Simulation summary

| Formula | Space group | Case | Theory | Result |
|---|---|---|---|---|
| CdHg2In3Sb3O3 | Cm | - | TASK | theoretical Eg 0.92 eV |
| Ba₂Zn | I4/mcm, no. 140 | - | HSE06 | lowest zone-center optical phonon frequency (negative if imaginary) 37.82 cm⁻¹ |
| ordered Sn₀.₅Ge₀.₅ | P3̄m1, no. 164 | at 2 GPa | GFN1-xTB (tight binding) | cell volume per atom 27.6 A^3/atom |
| Be₂Si₂P₃As | C2, no. 5 | - | PBEsol | transverse sound velocity vt of the polycrystalline aggregate 4.774 km/s; elastic Debye temperature θD 610.9 K |